DFT results

- SrAgCuGe2 in F222, no. 22: MACE-MPA-0 (machine-learned potential) Voigt–Reuss–Hill shear modulus 26.32 GPa, isotropic Young's modulus in the Voigt–Reuss–Hill (VRH) scheme 69.09 GPa, ν_VRH 0.313, isotropic aggregate V_P 3.865 km/s, polycrystalline transverse sound velocity 2.018 km/s, θ_D^el 244.5 K
- FePd5 in Cmmm, no. 65: MEAM (force field) Voigt–Reuss–Hill shear modulus 47.12 GPa, isotropic Young's modulus in the Voigt–Reuss–Hill (VRH) scheme 130.1 GPa, ν_VRH 0.380, isotropic aggregate V_P 4.648 km/s, polycrystalline transverse sound velocity 2.043 km/s, θ_D^el 282.1 K
- Zr3Ti3SiAs2 in P-62m, no. 189: MACE-MPA-0 (machine-learned potential) Voigt–Reuss–Hill shear modulus 83.74 GPa, isotropic Young's modulus in the Voigt–Reuss–Hill (VRH) scheme 211.1 GPa, elastic constant C11 244.6 GPa, elastic constant C12 101.4 GPa, elastic constant C13 97.32 GPa, elastic constant C33 240.4 GPa
- InAl5P2Sb4 in Cm: PET-OMat-S (machine-learned potential) Voigt–Reuss–Hill shear modulus 28.61 GPa, isotropic Young's modulus in the Voigt–Reuss–Hill (VRH) scheme 72.79 GPa, ν_VRH 0.272, empirically predicted hardness H_V 4.320 GPa
- ordered Cd0.8Zn0.2S0.2Te0.5Se0.3 in C2, no. 5: Stillinger-Weber (force field) Voigt–Reuss–Hill shear modulus 26.44 GPa, isotropic Young's modulus in the Voigt–Reuss–Hill (VRH) scheme 67.89 GPa, highest Gamma-point phonon wavenumber of the calculated cell 360.9 1/cm, energy of mixing ΔE_mix (reference states: Cd4ZnSTe4 and Cd4ZnSSe4, both in space group Imm2) 3.158 meV per atom, ν_VRH 0.284, isotropic aggregate V_P 3.940 km/s
- Y4BSe2S in Cmmm: PET-OMat-S (machine-learned potential) Voigt–Reuss–Hill shear modulus 49.33 GPa, isotropic Young's modulus in the Voigt–Reuss–Hill (VRH) scheme 121.7 GPa, energy of mixing ΔE_mix (reference states: Y4BSe3 and Y4BS3, both in space group Cmmm) 45.01 meV per atom, ν_VRH 0.233, isotropic aggregate V_P 5.253 km/s, polycrystalline transverse sound velocity 3.098 km/s
- La2Rh2Au in P4/mbm, no. 127: SevenNet-l3i5 (machine-learned potential) Voigt–Reuss–Hill shear modulus 15.48 GPa, isotropic Young's modulus in the Voigt–Reuss–Hill (VRH) scheme 43.82 GPa, elastic constant C11 107.0 GPa, elastic constant C12 80.75 GPa, elastic constant C13 72.77 GPa, elastic constant C33 112.8 GPa
- RuWNiCuAl4 in Fmm2: PET-OMat-S (machine-learned potential) Voigt–Reuss–Hill shear modulus 72.15 GPa, isotropic Young's modulus in the Voigt–Reuss–Hill (VRH) scheme 187.3 GPa, highest Gamma-point phonon wavenumber of the calculated cell 374.9 1/cm, ν_VRH 0.298, isotropic aggregate V_P 5.673 km/s, polycrystalline transverse sound velocity 3.042 km/s